DFT results

hexagonal Laves phase TaCr2(10-10) surface, Ta2Cr-terminated, with 2 Cr beneath / DFT-r2SCAN / tensile surface stress averaged over directions 4.3 N/m